Computed values

complexation equilibrium [Pb(HO<sub>2</sub>)(H<sub>2</sub>O)<sub>4</sub>]⁺ + HO<sub>2</sub>⁻ ⇄ [Pb(HO<sub>2</sub>)(H<sub>2</sub>O<sub>2</sub>)(OH)] + 3 H<sub>2</sub>O in water, ligand, in any protonation state: peroxide by ωB97M-V/C-PCM//B3LYP-D4 with no outer waters (remark: the same calculation in ωB97M-V/SMD missed its lab check) → log10 K<sub>assoc</sub> at T = 25 °C 15.4
aqueous-phase complex formation equilibrium [In(H<sub>2</sub>O)<sub>6</sub>]³⁺ + H<sub>2</sub>PO<sub>2</sub>⁻ ⇄ [In(H<sub>2</sub>PO<sub>2</sub>)(H<sub>2</sub>O)<sub>5</sub>]²⁺ + H<sub>2</sub>O, ligand, in any protonation state: hypophosphite by PBE0-D3(BJ)/SMD//B3LYP-D4 with 12 explicit outer waters (remark: the same calculation in ωB97M-V/SMD missed its lab check; the method's mean absolute error on like measurements is 2.2 log units) → log10 K<sub>assoc</sub> at T = 25 °C 4.5
[Co(H<sub>2</sub>O)<sub>6</sub>]³⁺(aq) + F⁻(aq) ⇌ [CoF(H<sub>2</sub>O)<sub>5</sub>]²⁺(aq) + H<sub>2</sub>O by r2SCAN-D4/SMD//B3LYP-D4 with no outer waters (remark: the same calculation in ωB97M-V/SMD missed its lab check; the method's mean absolute error on like measurements is 8.8 log units) → log10 K<sub>assoc</sub> at T = 25 °C 24.1
aqueous-phase displacement of H<sub>2</sub>O from the [Ni(H<sub>2</sub>O)<sub>6</sub>]²⁺ ion by F⁻ to form [NiF(H<sub>2</sub>O)<sub>5</sub>]⁺ by ωB97M-V/C-PCM//B3LYP-D4 with no outer waters (remark: the same calculation in ωB97M-V/SMD missed its lab check) → log10 K<sub>assoc</sub> at T = 25 °C 15.5
aqueous-phase complex formation equilibrium [Cr(H<sub>2</sub>O)<sub>6</sub>]³⁺ + C<sub>3</sub>H<sub>3</sub>N<sub>2</sub>⁻ ⇄ [Cr(C<sub>3</sub>H<sub>4</sub>N<sub>2</sub>)(OH)(H<sub>2</sub>O)<sub>4</sub>]²⁺ + H<sub>2</sub>O, ligand, in any protonation state: imidazole by PBE0-D3(BJ)/SMD//B3LYP-D4 with 12 explicit outer waters (remark: the same calculation in ωB97M-V/SMD missed its lab check; the method's mean absolute error on like measurements is 2.2 log units) → log10 K<sub>assoc</sub> at T = 25 °C 16.1
aqueous-phase complex formation equilibrium [Fe(H<sub>2</sub>O)<sub>6</sub>]³⁺ + H<sub>3</sub>SiO<sub>4</sub>⁻ ⇄ [Fe(H<sub>3</sub>SiO<sub>4</sub>)(H<sub>2</sub>O)<sub>5</sub>]²⁺ + H<sub>2</sub>O, ligand, in any protonation state: silicate by r2SCAN-D4/SMD//B3LYP-D4 with 12 explicit outer waters (remark: the same calculation in ωB97M-V/SMD missed its lab check; the method's mean absolute error on like measurements is 1.9 log units) → log10 K<sub>assoc</sub> at T = 25 °C 8.3
aqueous-phase ligand exchange [Zn(H<sub>2</sub>O)<sub>6</sub>]²⁺ + C<sub>2</sub>H<sub>2</sub>N<sub>3</sub>⁻ → [Zn(C<sub>2</sub>H<sub>2</sub>N<sub>3</sub>)(H<sub>2</sub>O)<sub>5</sub>]⁺ + H<sub>2</sub>O, ligand, in any protonation state: 1,2,3-triazole by ωB97M-V/SMD//B3LYP-D4 with 12 explicit outer waters (remark: this method missed its lab check; the method's mean absolute error on like measurements is 1.8 log units) → log10 K<sub>assoc</sub> at T = 25 °C 5.1, standard Gibbs free energy change for the reaction at 25 °C -29.1 kJ mol⁻¹
the aqueous equilibrium [Sc(H2O)7]³⁺ + NO3⁻ ⇌ [Sc(NO3)(H2O)5]²⁺ + 2 H2O, ligand, in any protonation state: nitrate by ωB97M-V/SMD//B3LYP-D4 with 12 explicit outer waters (remark: this method missed its lab check; the method's mean absolute error on like measurements is 1.8 log units; a species may have a lower form) → log10 K<sub>assoc</sub> at T = 25 °C 3.0, standard Gibbs free energy change for the reaction at 25 °C -17.4 kJ mol⁻¹
formation of [Ag(C<sub>2</sub>H<sub>7</sub>NO)(H<sub>2</sub>O)]⁺ from [Ag(H<sub>2</sub>O)<sub>5</sub>]⁺ and C<sub>2</sub>H<sub>7</sub>NO in water with loss of 4 H<sub>2</sub>O, ligand, in any protonation state: ethanolamine by DLPNO-CCSD(T)/CBS//B3LYP-D4 plus ωB97M-V/SMD solvation with no outer waters (remark: the same calculation in ωB97M-V/SMD missed its lab check; the method's mean absolute error on like measurements is 9.5 log units; a structure keeps a stray imaginary mode) → log10 K<sub>assoc</sub> at T = 25 °C 10.3
aqueous equilibrium [Sc(H2O)7]³⁺ + Cl⁻ ⇌ [ScCl(H2O)7]²⁺ by PBE0-D3(BJ)/SMD//B3LYP-D4 with 12 explicit outer waters (remark: the same calculation in ωB97M-V/SMD missed its lab check; the method's mean absolute error on like measurements is 2.2 log units) → log10 K<sub>assoc</sub> at T = 25 °C -6.5
the aqueous equilibrium [Ce(H2O)8]³⁺ + NH2OH ⇌ [Ce(NH2OH)(H2O)7]³⁺ + H2O, ligand, in any protonation state: hydroxylamine by PBE0-D3(BJ)/SMD//B3LYP-D4 with no outer waters (remark: the same calculation in ωB97M-V/SMD missed its lab check; the method's mean absolute error on like measurements is 8.8 log units) → log10 K<sub>assoc</sub> at T = 25 °C 1.0
reaction [Al(C<sub>6</sub>H<sub>4</sub>O<sub>2</sub>)(H<sub>2</sub>O)<sub>4</sub>]⁺ + C<sub>6</sub>H<sub>4</sub>O<sub>2</sub>²⁻ ⇌ [Al(C<sub>6</sub>H<sub>4</sub>O<sub>2</sub>)<sub>2</sub>(H<sub>2</sub>O)<sub>2</sub>]⁻ + 2 H<sub>2</sub>O in aqueous solution, ligand, in any protonation state: catecholate by LC-ωPBE-D3(BJ)/SMD//B3LYP-D4 with no outer waters (remark: the same calculation in ωB97M-V/SMD missed its lab check; the method's mean absolute error on like measurements is 8.8 log units) → log10 K<sub>assoc</sub> at T = 25 °C 34.0
the aqueous equilibrium [MnF(H2O)5]²⁺ + F⁻ ⇌ [MnF2(H2O)4]⁺ + H2O by PBE0-D3(BJ)/SMD//B3LYP-D4 with 12 explicit outer waters (remark: the same calculation in ωB97M-V/SMD missed its lab check; the method's mean absolute error on like measurements is 2.2 log units) → log10 K<sub>assoc</sub> at T = 25 °C 5.2
[Zn(C<sub>2</sub>H<sub>3</sub>O<sub>2</sub>)(H<sub>2</sub>O)<sub>5</sub>]⁺(aq) + C<sub>2</sub>H<sub>3</sub>O<sub>2</sub>⁻(aq) ⇌ [Zn(C<sub>2</sub>H<sub>3</sub>O<sub>2</sub>)<sub>2</sub>(H<sub>2</sub>O)<sub>4</sub>](aq) + H<sub>2</sub>O, ligand, in any protonation state: acetate by ωB97M-V/C-PCM//B3LYP-D4 with no outer waters (remark: the same calculation in ωB97M-V/SMD missed its lab check) → log10 K<sub>assoc</sub> at T = 25 °C 9.3
[Bi(H<sub>2</sub>O)<sub>8</sub>]³⁺(aq) + C<sub>2</sub>H<sub>7</sub>NO(aq) ⇌ [Bi(C<sub>2</sub>H<sub>8</sub>NO)(OH)(H<sub>2</sub>O)<sub>5</sub>]³⁺(aq) + 2 H<sub>2</sub>O, ligand, in any protonation state: ethanolamine by PBE0-D3(BJ)/SMD//B3LYP-D4 with no outer waters (remark: the same calculation in ωB97M-V/SMD missed its lab check; the method's mean absolute error on like measurements is 8.8 log units) → log10 K<sub>assoc</sub> at T = 25 °C 7.8
[La(H<sub>2</sub>O)<sub>9</sub>]³⁺(aq) + NH<sub>3</sub>(aq) ⇌ [La(NH<sub>3</sub>)(H<sub>2</sub>O)<sub>7</sub>]³⁺(aq) + 2 H<sub>2</sub>O by PBE0-D3(BJ)/SMD//B3LYP-D4 with no outer waters (remark: the same calculation in ωB97M-V/SMD missed its lab check; the method's mean absolute error on like measurements is 8.8 log units) → log10 K<sub>assoc</sub> at T = 25 °C 1.0
aqueous complexation reaction [Ru(NH<sub>2</sub>OH)(H<sub>2</sub>O)<sub>5</sub>]3+ + NH<sub>2</sub>OH = [Ru(NH<sub>2</sub>OH)<sub>2</sub>(H<sub>2</sub>O)<sub>4</sub>]3+ + H<sub>2</sub>O, ligand, in any protonation state: hydroxylamine by PBE0-D3(BJ)/SMD//B3LYP-D4 with 12 explicit outer waters (remark: the same calculation in ωB97M-V/SMD missed its lab check; the method's mean absolute error on like measurements is 2.2 log units) → log10 K<sub>assoc</sub> at T = 25 °C 7.5
aqueous-phase complex formation equilibrium [Fe(H<sub>2</sub>O)<sub>6</sub>]³⁺ + C<sub>2</sub>F<sub>3</sub>O<sub>2</sub>⁻ ⇄ [Fe(C<sub>2</sub>F<sub>3</sub>O<sub>2</sub>)(H<sub>2</sub>O)<sub>5</sub>]²⁺ + H<sub>2</sub>O, ligand, in any protonation state: trifluoroacetate by ωB97M-V/SMD//B3LYP-D4 with 12 explicit outer waters (remark: this method missed its lab check; the method's mean absolute error on like measurements is 1.8 log units) → log10 K<sub>assoc</sub> at T = 25 °C -0.1, standard Gibbs free energy change for the reaction at 25 °C 0.4 kJ mol⁻¹
reaction [Sn(H<sub>2</sub>O)<sub>5</sub>]²⁺ + C<sub>3</sub>H<sub>3</sub>N<sub>2</sub>⁻ ⇌ [Sn(C<sub>3</sub>H<sub>4</sub>N<sub>2</sub>)(OH)(H<sub>2</sub>O)<sub>2</sub>]⁺ + 2 H<sub>2</sub>O in aqueous solution, ligand, in any protonation state: pyrazole by PBE0-D3(BJ)/SMD//B3LYP-D4 with 12 explicit outer waters (remark: the same calculation in ωB97M-V/SMD missed its lab check; the method's mean absolute error on like measurements is 2.2 log units) → log10 K<sub>assoc</sub> at T = 25 °C 11.8
aqueous equilibrium [Zn(SO4)(H2O)5] + SO4²⁻ ⇌ [Zn(SO4)2(H2O)4]²⁻ + H2O, ligand, in any protonation state: sulfate by r2SCAN-D4/SMD//B3LYP-D4 with no outer waters (remark: the same calculation in ωB97M-V/SMD missed its lab check; the method's mean absolute error on like measurements is 8.8 log units) → log10 K<sub>assoc</sub> at T = 25 °C 8.3
[Fe(NH<sub>3</sub>)<sub>3</sub>(H<sub>2</sub>O)<sub>3</sub>]²⁺(aq) + NH<sub>3</sub>(aq) ⇌ [Fe(NH<sub>3</sub>)<sub>4</sub>(H<sub>2</sub>O)<sub>2</sub>]²⁺(aq) + H<sub>2</sub>O by LC-ωPBE-D3(BJ)/SMD//B3LYP-D4 with no outer waters (remark: the same calculation in ωB97M-V/SMD missed its lab check; the method's mean absolute error on like measurements is 8.8 log units; a species may have a lower form) → log10 K<sub>assoc</sub> at T = 25 °C 3.7
formation of [Cu(C<sub>2</sub>H<sub>3</sub>N<sub>3</sub>)(H<sub>2</sub>O)<sub>2</sub>]⁺ from [Cu(H<sub>2</sub>O)<sub>4</sub>]⁺ and C<sub>2</sub>H<sub>3</sub>N<sub>3</sub> in water with loss of 2 H<sub>2</sub>O, ligand, in any protonation state: 1,2,3-triazole by ωB97M-V/SMD//B3LYP-D4 with 12 explicit outer waters (remark: this method missed its lab check; the method's mean absolute error on like measurements is 1.8 log units) → log10 K<sub>assoc</sub> at T = 25 °C 3.6, standard Gibbs free energy change for the reaction at 25 °C -20.4 kJ mol⁻¹
solution-phase equilibrium C<sub>7</sub>H<sub>4</sub>O<sub>3</sub>²⁻ + [Ni(H<sub>2</sub>O)<sub>6</sub>]²⁺ ⇌ [Ni(C<sub>7</sub>H<sub>4</sub>O<sub>3</sub>)(H<sub>2</sub>O)<sub>4</sub>]⁰ + 2 H<sub>2</sub>O (solvent: water), ligand, in any protonation state: salicylate by LC-ωPBE-D3(BJ)/SMD//B3LYP-D4 with no outer waters (remark: the same calculation in ωB97M-V/SMD missed its lab check; the method's mean absolute error on like measurements is 8.8 log units) → log10 K<sub>assoc</sub> at T = 25 °C 21.1
[Ni(H<sub>2</sub>PO<sub>4</sub>)(H<sub>2</sub>O)<sub>5</sub>]⁺(aq) + H<sub>2</sub>PO<sub>4</sub>⁻(aq) ⇌ [Ni(H<sub>2</sub>PO<sub>4</sub>)<sub>2</sub>(H<sub>2</sub>O)<sub>4</sub>](aq) + H<sub>2</sub>O, ligand, in any protonation state: phosphate by PBE0-D3(BJ)/SMD//B3LYP-D4 with 12 explicit outer waters (remark: the same calculation in ωB97M-V/SMD missed its lab check; the method's mean absolute error on like measurements is 2.2 log units) → log10 K<sub>assoc</sub> at T = 25 °C -0.5